r2SCAN+rVV10 gives C22H28CuN2O10 (P-1, triclinic) a number of electrons in occupied 2p states per N atom of 2.9, a centroid of the occupied N 2p PDOS (E_VBM = 0) of -4.89 eV, a number of electrons in occupied 1s states per H atom of 0.6, a centroid of the occupied H 1s PDOS (E_VBM = 0) of -5.70 eV, a number of electrons in occupied 3d states per Cu atom of 9.2 and a centroid of the occupied Cu 3d PDOS (E_VBM = 0) of -1.98 eV.
r2SCAN gives EuB2O4 (Pbcn) a number of electrons in occupied 5d states per Eu atom of 0.7, a centroid of the occupied Eu 5d PDOS (E_VBM = 0) of -7.32 eV, a number of electrons in occupied 4f states per Eu atom of 7.0, a centroid of the occupied Eu 4f PDOS (E_VBM = 0) of -0.13 eV, a number of electrons in occupied 2p states per B atom of 0.8 and a centroid of the occupied B 2p PDOS (E_VBM = 0) of -8.91 eV.
r2SCAN+rVV10 predicts that Cs2ThSe3 (C2/m) has a number of electrons in occupied 5p states per Cs atom of 6.0, a centroid of the occupied Cs 5p PDOS (E_VBM = 0) of -7.84 eV, a number of electrons in occupied 6d states per Th atom of 2.2, a number of electrons in occupied 5f states per Th atom of 0.6, a centroid of the occupied Th 5f PDOS (E_VBM = 0) of -0.67 eV and a number of electrons in occupied 4p states per Se atom of 4.8.
r2SCAN+rVV10 gives C9H11CuNO3 (P-1, triclinic) a number of electrons in occupied 2p states per C atom of 2.7, a centroid of the occupied C 2p PDOS (E_VBM = 0) of -5.55 eV, a number of electrons in occupied 2p states per O atom of 4.8 and a centroid of the occupied O 2p PDOS (E_VBM = 0) of -3.68 eV.
r2SCAN+rVV10 gives SnRb2I2Cl2 (I4/mmm, tetragonal) a number of electrons in occupied 4p states per Rb atom of 6.0, a centroid of the occupied Rb 4p PDOS (E_VBM = 0) of -11.47 eV, a number of electrons in occupied 5s states per Sn atom of 1.9, a centroid of the occupied Sn 5s PDOS (E_VBM = 0) of -5.76 eV, a number of electrons in occupied 5p states per Sn atom of 1.5 and a number of electrons in occupied 5p states per I atom of 5.6.
r2SCAN predicts that ReTb3O7 (Amm2, orthorhombic) has a number of electrons in occupied 5d states per Tb atom of 1.2, a centroid of the occupied Tb 5d PDOS (E_VBM = 0) of -4.66 eV, a number of electrons in occupied 5d states per Re atom of 4.3, a centroid of the occupied Re 5d PDOS (E_VBM = 0) of -4.98 eV, a number of electrons in occupied 2p states per O atom of 4.9 and a centroid of the occupied O 2p PDOS (E_VBM = 0) of -4.33 eV.
r2SCAN+rVV10 predicts that SnCs3PS7 (P-1, triclinic) has a number of electrons in occupied 5p states per Cs atom of 6.0, a centroid of the occupied Cs 5p PDOS (E_VBM = 0) of -7.38 eV, a number of electrons in occupied 5s states per Sn atom of 1.2, a centroid of the occupied Sn 5s PDOS (E_VBM = 0) of -7.75 eV, a number of electrons in occupied 5p states per Sn atom of 2.0 and a number of electrons in occupied 3p states per P atom of 2.8.
r2SCAN+rVV10 gives Bi3Pd (Im-3, cubic) a number of electrons in occupied 4d states per Pd atom of 9.3, a centroid of the occupied Pd 4d PDOS (EF = 0) of -3.61 eV, a number of electrons in occupied 6s states per Bi atom of 1.8, a centroid of the occupied Bi 6s PDOS (EF = 0) of -11.04 eV, a number of electrons in occupied 6p states per Bi atom of 3.1 and a centroid of the occupied Bi 6p PDOS (EF = 0) of -2.86 eV.
r2SCAN+U+rVV10 gives VCs2I5 (Fmm2, orthorhombic) a number of electrons in occupied 5p states per Cs atom of 6.0, a centroid of the occupied Cs 5p PDOS (E_VBM = 0) of -7.65 eV, a number of electrons in occupied 3d states per V atom of 3.6, a centroid of the occupied V 3d PDOS (E_VBM = 0) of -1.59 eV, a number of electrons in occupied 5p states per I atom of 5.5 and a centroid of the occupied I 5p PDOS (E_VBM = 0) of -1.62 eV.
r2SCAN+U predicts that Fe2K4Fr2O5 (C2/m, monoclinic) has a number of electrons in occupied 3p states per K atom of 5.9, a centroid of the occupied K 3p PDOS (E_VBM = 0) of -13.45 eV, a number of electrons in occupied 3d states per Fe atom of 6.1, a centroid of the occupied Fe 3d PDOS (E_VBM = 0) of -3.10 eV, a number of electrons in occupied 2p states per O atom of 5.3 and a centroid of the occupied O 2p PDOS (E_VBM = 0) of -1.84 eV.
r2SCAN gives Pd4AgSe8 (F-43m, cubic) a number of electrons in occupied 4d states per Ag atom of 9.7, a centroid of the occupied Ag 4d PDOS (EF = 0) of -4.52 eV, a number of electrons in occupied 4d states per Pd atom of 8.7, a centroid of the occupied Pd 4d PDOS (EF = 0) of -4.24 eV, a number of electrons in occupied 4p states per Se atom of 4.4 and a centroid of the occupied Se 4p PDOS (EF = 0) of -3.57 eV.
r2SCAN predicts that W2AgBaO8 (P-1, triclinic) has a number of electrons in occupied 2p states per O atom of 4.9 and a centroid of the occupied O 2p PDOS (E_VBM = 0) of -3.23 eV.
r2SCAN gives Y3C5 (P4/mmm, tetragonal) a number of electrons in occupied 4d states per Y atom of 1.8, a centroid of the occupied Y 4d PDOS (EF = 0) of -3.56 eV, a number of electrons in occupied 2p states per C atom of 3.2 and a centroid of the occupied C 2p PDOS (EF = 0) of -4.77 eV.
r2SCAN predicts that Pt3PdBa2Ge4 (P-4m2, tetragonal) has a number of electrons in occupied 4s states per Ge atom of 1.6, a centroid of the occupied Ge 4s PDOS (EF = 0) of -8.62 eV, a number of electrons in occupied 4p states per Ge atom of 3.0 and a centroid of the occupied Ge 4p PDOS (EF = 0) of -3.26 eV.
r2SCAN+U gives spinel Ni3O4 a number of electrons in occupied 3d states per Ni atom of 8.1, a centroid of the occupied Ni 3d PDOS (EF = 0) of -3.72 eV, a number of electrons in occupied 2p states per O atom of 5.1 and a centroid of the occupied O 2p PDOS (EF = 0) of -3.96 eV.
r2SCAN predicts that Mn6Ta5Hf (Cmmm, orthorhombic) has a number of electrons in occupied 5d states per Hf atom of 3.2, a centroid of the occupied Hf 5d PDOS (EF = 0) of -2.30 eV, a number of electrons in occupied 5d states per Ta atom of 4.0, a centroid of the occupied Ta 5d PDOS (EF = 0) of -2.51 eV, a number of electrons in occupied 3d states per Mn atom of 6.0 and a centroid of the occupied Mn 3d PDOS (EF = 0) of -1.54 eV.
r2SCAN predicts that Pd4Cu3As (I4/mmm) has a number of electrons in occupied 4p states per As atom of 3.5 and a centroid of the occupied As 4p PDOS (EF = 0) of -5.09 eV.
r2SCAN gives Zn3Au2CuHfSc2 (Amm2, orthorhombic) a number of electrons in occupied 5d states per Au atom of 9.5, a centroid of the occupied Au 5d PDOS (EF = 0) of -5.61 eV, a number of electrons in occupied 3d states per Zn atom of 10 and a centroid of the occupied Zn 3d PDOS (EF = 0) of -7.29 eV.
r2SCAN gives ZrNi12 (I4/mmm) a number of electrons in occupied 4d states per Zr atom of 3.0, a centroid of the occupied Zr 4d PDOS (EF = 0) of -3.04 eV, a number of electrons in occupied 3d states per Ni atom of 8.8 and a centroid of the occupied Ni 3d PDOS (EF = 0) of -2.20 eV.
r2SCAN predicts that NbMnIrGa (F-43m) has a number of electrons in occupied 4s states per Ga atom of 1.1, a centroid of the occupied Ga 4s PDOS (EF = 0) of -8.13 eV, a number of electrons in occupied 4p states per Ga atom of 2.6 and a centroid of the occupied Ga 4p PDOS (EF = 0) of -4.17 eV.
r2SCAN predicts that Sr3Ca4Sn3N2 (Cmmm) has a number of electrons in occupied 5s states per Sn atom of 1.7, a centroid of the occupied Sn 5s PDOS (EF = 0) of -7.15 eV, a number of electrons in occupied 5p states per Sn atom of 3.8, a centroid of the occupied Sn 5p PDOS (EF = 0) of -1.84 eV, a number of electrons in occupied 2p states per N atom of 4.9 and a centroid of the occupied N 2p PDOS (EF = 0) of -2.02 eV.
r2SCAN+rVV10 predicts that HgSr2O2At2 (C2/m, monoclinic) has a number of electrons in occupied 5d states per Hg atom of 9.7, a centroid of the occupied Hg 5d PDOS (E_VBM = 0) of -6.32 eV, a number of electrons in occupied 2p states per O atom of 5.3, a centroid of the occupied O 2p PDOS (E_VBM = 0) of -2.18 eV, a number of electrons in occupied 6p states per At atom of 5.7 and a centroid of the occupied At 6p PDOS (E_VBM = 0) of -1.60 eV.
r2SCAN predicts that Ga6AgSr (P4/mmm, tetragonal) has a number of electrons in occupied 4d states per Ag atom of 9.6, a centroid of the occupied Ag 4d PDOS (EF = 0) of -5.92 eV, a number of electrons in occupied 4s states per Ga atom of 1.1, a centroid of the occupied Ga 4s PDOS (EF = 0) of -6.52 eV, a number of electrons in occupied 4p states per Ga atom of 2.2 and a centroid of the occupied Ga 4p PDOS (EF = 0) of -3.40 eV.
r2SCAN+rVV10 gives Zn4(C2O4)(PO4)2·2H2O (P21/c) a number of electrons in occupied 3d states per Zn atom of 10, a centroid of the occupied Zn 3d PDOS (E_VBM = 0) of -3.99 eV, a number of electrons in occupied 1s states per H atom of 0.4, a centroid of the occupied H 1s PDOS (E_VBM = 0) of -7.31 eV, a number of electrons in occupied 2p states per C atom of 1.8 and a centroid of the occupied C 2p PDOS (E_VBM = 0) of -6.64 eV.